Computed values

Task: estimate the r²SCAN result for Nb8Al [Fmmm, orthorhombic].
Answer: reflectance (450 nm) 53 %, reflectance (550 nm) 60 %, reflectance (633 nm) 67 % and reflectance (650 nm) 68 %

Q: What does r²SCAN give for Sr2CdZn4Sn3 [P-4m2, tetragonal]?
A: The reflectance (450 nm) is 55 %, the reflectance (550 nm) is 56 %, the reflectance (633 nm) is 54 % and the reflectance (650 nm) is 53 %.

Q: What does r²SCAN give for Y3Au2Si4 [C2/m, monoclinic]?
A: The reflectance (450 nm) is 44 %, the reflectance (550 nm) is 48 %, the reflectance (633 nm) is 49 % and the reflectance (650 nm) is 49 %.

Task: estimate the r²SCAN result for In5Ga5Bi [P-6m2, hexagonal].
Answer: reflectance (450 nm) 82 %, reflectance (550 nm) 81 %, reflectance (633 nm) 82 % and reflectance (650 nm) 82 %

Q: What does r²SCAN give for ZrTa6Sn6 [P6/mmm, hexagonal]?
A: The reflectance (450 nm) is 48 %, the reflectance (550 nm) is 51 %, the reflectance (633 nm) is 53 % and the reflectance (650 nm) is 54 %.

Task: estimate the r2SCAN+rVV10 result for Sr4LaY3Te8 [R-3m, rhombohedral].
Answer: reflectance (450 nm) 19 %, reflectance (550 nm) 12 %, reflectance (633 nm) 10 % and reflectance (650 nm) 10 %

Task: estimate the r2SCAN+rVV10 result for Sn4Sb3Se [Cmmm, orthorhombic].
Answer: reflectance (450 nm) 78 %, reflectance (550 nm) 76 %, reflectance (633 nm) 73 % and reflectance (650 nm) 73 %

Task: estimate the r²SCAN result for Ba2AgAu7 [P-4m2, tetragonal].
Answer: reflectance (450 nm) 37 %, reflectance (550 nm) 52 %, reflectance (633 nm) 53 % and reflectance (650 nm) 56 %

Task: estimate the r²SCAN result for Rh5PtGa6 [Immm, orthorhombic].
Answer: reflectance (450 nm) 46 %, reflectance (550 nm) 44 %, reflectance (633 nm) 50 % and reflectance (650 nm) 51 %

Task: estimate the r²SCAN result for Y2Pd3AuSi4 [P-4m2].
Answer: reflectance (450 nm) 41 %, reflectance (550 nm) 46 %, reflectance (633 nm) 54 % and reflectance (650 nm) 55 %

Task: estimate the r²SCAN result for MgGaAl [Pnma].
Answer: reflectance (450 nm) 76 %, reflectance (550 nm) 73 %, reflectance (633 nm) 66 % and reflectance (650 nm) 65 %

Task: estimate the r²SCAN result for Ta3NbC [C2/m, monoclinic].
Answer: reflectance (450 nm) 52 %, reflectance (550 nm) 54 %, reflectance (633 nm) 57 % and reflectance (650 nm) 57 %

Task: estimate the r²SCAN result for SrLa4Pd4 [I4/m].
Answer: reflectance (450 nm) 43 %, reflectance (550 nm) 42 %, reflectance (633 nm) 53 % and reflectance (650 nm) 56 %

Task: estimate the r²SCAN result for Ca7Mg6Si14 [P6/mmm, hexagonal].
Answer: reflectance (450 nm) 51 %, reflectance (550 nm) 43 %, reflectance (633 nm) 43 % and reflectance (650 nm) 43 %

Q: What does r²SCAN give for Ti7TaN8 [Fm-3m, cubic]?
A: The reflectance (450 nm) is 41 %, the reflectance (550 nm) is 80 %, the reflectance (633 nm) is 90 % and the reflectance (650 nm) is 91 %.

Task: estimate the r²SCAN result for CuAu [Imma, orthorhombic].
Answer: reflectance (450 nm) 52 %, reflectance (550 nm) 63 %, reflectance (633 nm) 70 % and reflectance (650 nm) 73 %